Computed values

Crystal, Symmetry, Method, Remark, E_f [eV atom⁻¹]
K₂ScBO₄, I-4, PBEsol, -, -2.47
ordered Sn₀.₄Ge₀.₂Si₀.₄, R-3m, HSE06, doubtful: it includes the strain energy of another functional's geometry, 0.17
MgTiPdIn, F-43m, r²SCAN, -, -0.36
Hg2SnSiP4, I-4, PBEsol+D3, doubtful: it includes the strain energy of another functional's geometry, -0.09
Au₆LiAg, Cmmm, HSE06, -, -0.18
MgCdSi₂Sb₃As, P1, PET-OMAD-S (machine-learned potential), -, -0.02
Ru₂CdAl₃, Cmmm, SevenNet-l3i5 (machine-learned potential), -, -0.49
MnFePt₂Ni₈, C2/m, PET-OMat-S (machine-learned potential), -, -0.12
Cs₄KNaAt₆, C2/m, r²SCAN-L, doubtful: it includes the strain energy of another functional's geometry, -1.64
Mg₂HgO₃, I4/mmm, PBEsol, -, -1.78
AuPd₂In₃, P4/mmm, PBEsol, -, -0.39
Pb₄Hg₂Se₂TeS₃, C2, PBEsol, -, -0.27
NaAl₂BiO₆, R3, r²SCAN, -, -2.19
magnesium hexafluorotitanate, Fm-3m, SCAN, -, -3.75
ditantalum boride, R3m, SCAN, doubtful: it includes the strain energy of another functional's geometry, -0.25
LiGeNO, Pmmn, BLYP, -, -0.97